Simulation summary

Crystal  Symmetry  System  Method  Remark  Result
InAl3As4  P-43m  I on As's site, an ordered alloy  r2SCAN  -  Q_Bader(I), q = +2 -0.75 e; Q_Bader(I), q = +1 -0.71 e; Q_Bader(I), q = 0 -0.82 e
the reaction HCOOH* → HCOO* + H* on Mo(321) precovered with 7.2 Cl per nm²  -  1.11 nm² cell  rev-vdW-DF2  -  breaking O-H bond distance at the TS 1.24 Å; ν‡ (magnitude of the imaginary frequency, fixed slab) 1117 cm⁻¹; net QTAIM charge on the adsorbate in the transition state -0.37 e; zero-point energy contribution to the forward activation barrier -0.14 eV
In-Zn-O in the amorphous phase (In:Zn at. ratio 5:1)  -  In atom (bonded to 5 O; 3.41 Å from the defect) at interstitial H (charge -1; as a hydroxyl; nearest metals Zn at 2.5 Å, In at 2.6 Å, In at 2.9 Å, In at 2.9 Å and In at 3.0 Å)  r2SCAN  such values missed their lab check, which had only other elements; a learned potential made the glass; it may ionize in a larger cell; metals trap two of the electrons, and in HSE06 such forms are almost never as stable as charge +1  C_Q(¹¹⁵In) 218 MHz; quadrupolar asymmetry parameter ηQ 0.58
monoclinic zirconia  -  complex formed by silicon substituting for zirconium and nitrogen substituting for oxygen, charge +2, spin 1/2, on the O site with 3 Zr at a mean 2.09 Å, about C1 symmetry  PBEsol on HSE06 geometries  -  total spin-up minus spin-down population of the N atoms 0.67 electrons; total spin-up minus spin-down population of the O atoms 0.31 electrons; total spin-up minus spin-down population of the Si atoms 0.00 electrons; total spin-up minus spin-down population of the Zr atoms 0.02 electrons
ZnTe (F-43m) with Li on 3.12% of the Zn sites (5.6×10²⁰ cm⁻³)  -  periodic array of neutral dopants, at the undoped r2SCAN+rVV10 lattice, site symmetry -43m  r2SCAN  not checked against measurements  average Li nearest-neighbor distance 2.651 Å; displacement of the Li atom from its ideal lattice site 0.00 Å; average bond length of the replaced host atom before doping 2.633 Å
gas-phase dissociative electron attachment e⁻ + WHEt5 → WHEt4 + C2H5⁻  -  -  B2GP-PLYP-D3(BJ)//ωB97X-D3(BJ)  not checked against measurements  thermochemical threshold Eth(0 K) 1.98 eV
Ge (germanium)  -  nitrogen-vacancy complex, in its lowest form at each charge  HSE06  -  V_rel (q = 0) -34.2 Å³; lowest (most negative or least positive) strain derivative of the formation energy among defect orientations, (001) biaxial tension, q = 0 169 meV/%; largest (most positive or least negative) strain derivative of the formation energy among defect orientations, (001) biaxial tension, q = 0 264 meV/%; strain sensitivity of the defect formation energy under [110] uniaxial tensile stress, signed minimum over orientations (q = 0) 7 meV/%; strain derivative of the defect formation energy for uniaxial stress along [110] (tensile strain positive), charge state 0, maximum over defect orientations 251 meV/%
amorphous mixed oxide of indium, gallium and zinc in the atomic proportions 2:1:3  -  O atom (bonded to 1 In and 2 Zn; 4.00 Å from the defect) at an O vacancy with one H 3.6 Å away (charge -1; as H on metal; the missing O was bonded to 1 In, 2 Ga and 1 Zn; the metals nearest to the vacant site are Ga at 1.3 Å, In at 1.7 Å, Zn at 2.7 Å, Ga at 3.1 Å and Zn at 3.3 Å)  r2SCAN  such values missed their lab check; a learned potential made the glass; metals trap two of the electrons, and in HSE06 such forms are almost never as stable as charge +1  ¹⁷O NMR quadrupolar coupling parameter C_Q 5.12 MHz; quadrupolar asymmetry parameter ηQ 0.34
pristine Ir(111)  -  band of the rock of CH3 bonded to N (the highest in wavenumber of 3 such; one mode per cell) at the reacting site before the step NMe2* + H* → HNMe2 (earlier: HNMe2 dissociates at a bond to H), 1.0 nm² cell  rev-vdW-DF2  such values missed their lab check in r2SCAN+rVV10  harmonic vibrational frequency 1156 cm⁻¹
HfZrO₄ (HZO)  Pc, #7  complex formed by hydrogen at an interstitial site and yttrium substituting for zirconium, polar orthorhombic phase, Hf and Zr in alternate (001) planes, charge +1, spin 1/2, about C1 symmetry  r²SCAN on HSE06 geometries  a lower, rearranged state exists  total spin-up minus spin-down population of the H atoms 0.00 electrons; total spin-up minus spin-down population of the Hf atoms -0.03 electrons; total spin-up minus spin-down population of the O atoms 1.04 electrons; total spin-up minus spin-down population of the Y atoms 0.00 electrons; total spin-up minus spin-down population of the Zr atoms -0.01 electrons
α-cristobalite SiO2(101) with 4.9 single silanols per nm²  -  reaction O-Mg(EtCp)* + O3 → O-Mg(EtCpO3)* (oxidant's insertion; following O-H* + Mg(EtCp)2 → O-Mg(EtCp)* + EtCpH; the grafted Mg is bonded to one O and one OH of the surface), 1.63 nm² cell  transition-state theory on rev-vdW-DF2//r²SCAN+rVV10  not checked against measurements; one determinant describes ozone poorly  log10 of the gas-surface reaction rate in s⁻¹ per free site at a reactant gas pressure of 1 Torr and 100 °C 2.2; log10 of the gas-surface reaction rate in s⁻¹ per free site at a reactant gas pressure of 1 Torr and 200 °C 1.9; log10 of the gas-surface reaction rate in s⁻¹ per free site at a reactant gas pressure of 1 Torr and 300 °C 1.8; log10 of the gas-surface reaction rate in s⁻¹ per free site at a reactant gas pressure of 1 Torr and 400 °C 1.7; log10 k (s⁻¹) for barrier crossing from the adsorbed state, 100 °C 5.9; log10 k (s⁻¹) for barrier crossing from the adsorbed state, 200 °C 7.0
InGaZnO₄ in non-crystalline form  -  reaction Ga-O + CH3OH → Ga-OCH3 + H-O of one molecule with one Ga-O bond, at one 1.86 Å bond picked as typical, with the attacked Ga bonded to 5 O, and the leaving O to 2 Ga, 1 In and 1 Zn at angles of 91°, 100° and 158° to the bond  r²SCAN on r²SCAN+rVV10 geometries  the same calculation in r2SCAN+rVV10 missed its lab check on reaction energies; a learned potential made the glass; other bonds change too; the search is unsure in glasses with a metal; the attacked bond doesn't fully break; includes a lasting rearrangement of the glass  net reaction energy E_rxn (reference: molecule in vacuum and empty glass matrix, negative values favorable) 2.43 eV
tetragonal PbTiO3  P4mm  Mn on Ti's site, in the growth that favours it most, with chemical potentials relative to the elements of -2.02 eV for Mn and -5.74 eV for Ti  r²SCAN with HSE06 band edges  not checked against measurements  formation energy (charge 0, Fermi level at VBM) 0.80 eV; formation energy (charge -1, Fermi level at VBM) 2.22 eV; formation energy (charge -2, Fermi level at VBM) 4.01 eV; midgap formation energy 0.70 eV
isolated Nb adatom on the clean (010) surface of NiSi (space group Pnma, shortest axis b)  -  -  r²SCAN+rVV10  the adatom is only metastable, as it can enter the surface; the thin slab distorts; the surface is metastable, as it has a lower form  d(ad–Si), shortest, most stable site 2.51 Å; adatom height at the lowest-energy site, relative to the outermost atom of the clean surface 0.80 Å; Bader charge q in the most favorable site 0.92 e; absolute Hirshfeld spin moment of the adatom at its most stable site 0.00 μB
polar orthorhombic Hf₀.₅Zr₀.₅O₂ (space group Pca2_1) with 6.25% of the cations replaced by Y and 3.12% of the anions replaced by H  -  stress-free, one quasi-random Hf15Zr15Y2O62H2 cell, uniform polarization reversal with oxygen crossing the cation planes, through Pbcm  LDA  not checked against measurements  energy barrier for polarization reversal 142.2 meV per formula unit; total energy change on polarization reversal with the dopant configuration frozen 1.1 meV per formula unit; spontaneous polarisation along c, taken as half the switched charge 65.9 μC cm⁻²
θ-Al2O3  C2/m  vacancy of O next to a vacancy of O, charge +1, spin 1/2, on the O site with 3 Al at a mean 1.83 Å and the O site with 3 Al at a mean 1.79 Å, about C1 symmetry, nucleus: O with 3 Al at 1.76 to 1.84 Å, 3.47 Å from the atom with the most spin  PBEsol on HSE06 geometries  this charge is never the stable one  ¹⁷O A_iso -14.8 MHz; anisotropic ¹⁷O hyperfine coupling constant b (A∥ = a + 2b) -2.46 MHz; nuclear quadrupole coupling constant of ¹⁷O 4.00 MHz; atomic spin population (Voronoi partitioning) 0.024 electrons